Calculated properties

clean β-Si3N4(10-10) surface, In atom (in CH3In; bonded to C, and to 2 N of the surface) of reacted InMe3 (split into CH3In (on N) and 2 × CH3 (on Si)), surface coverage 0.76 nm⁻² by r²SCAN+rVV10 (remark: other products may be lower) -> bond length d(In-C) 2.12 Å, d(In–N_surf) 2.09 Å, z coordinate relative to the highest non-hydrogen atom of the slab without adsorbate 1.5 Å